We ran LDA on a neutral Ti vacancy (site 2 of 2) in Ti4ZnInO2 (P-6m2) (32-atom cell, from the pure elements) (remark: doubtful: it includes the strain energy of another functional's geometry) and found that its energy of formation is 1.81 eV.
We ran SevenNet-l3i5 (machine-learned potential) on a neutral vacancy on the molybdenum sublattice (V_Mo) (next to 5 Se and 1 Te) in Mo2Ta2Se7Te (Pm, monoclinic) (24-atom host supercell, chemical potentials taken from the elemental phases) (remark: doubtful: it includes the strain energy of another functional's geometry) and found that its energy of formation is 2.89 eV.